C14H10N2OS in Pc / HSE06 / calculated electronic band gap: 2.64 eV
Ca1 P1 Te3 in P21/c / r2SCAN+SOC / valence-band spin splitting: 0.00 meV / VB spin-splitting coefficient α: 0.00 eV Å / conduction band spin-splitting energy: 0.00 meV / conduction band spin splitting parameter αc: 0.00 eV Å
Fe6Ti4O15 (iron titanium oxide) in P-1 / r2SCAN+U shifted to the HSE06 gap / static index of refraction (electronic only): 2.41 / high-frequency dielectric constant: 5.82 / real refractive index (589 nm): 2.41 / optical anisotropy Δn in the long-wavelength limit: 0.201 / birefringence value (Δn) at λ = 589 nm: 0.227 / optical absorption edge at 1 μm⁻¹ (direct transitions only): 1.36 eV
Tl3UBr6 (thallium uranium bromide) in P21/c / r2SCAN+U / n(Br 4p) per atom summed over filled states: 5.3 / barycentre of the filled part of the Br 4p band referenced to the valence band edge Ev: -3.28 eV
PtAu2F8 (platinum gold fluoride) in P21/c / r2SCAN / depth of the opposite-spin VBM below the overall VBM: 0.24 eV / width of the fully spin-polarized energy window above the CBM: 1.00 eV
Co1 Fe4 La2 O15 Sr3 in R-3m / r2SCAN+U / principal EFG component Vzz at the La site: -2.39 ×10²¹ V/m² / quadrupole asymmetry parameter for lanthanum: 0.00 / La quadrupolar coupling magnitude: 11.9 MHz / highest zero-field quadrupole resonance frequency of the La nuclei: 2.55 MHz / principal EFG component Vzz at the Co site: 11.2 ×10²¹ V/m² / quadrupole asymmetry parameter for cobalt: 0.00
Ca5Al6O14 in Cmc21 / r2SCAN / energy separation between the two highest valence bands: 0.00 eV
LaPmPdSe3 (lanthanum promethium palladium selenide) in P21/m / r2SCAN+rVV10 / formation energy per atom: -1.87 eV per atom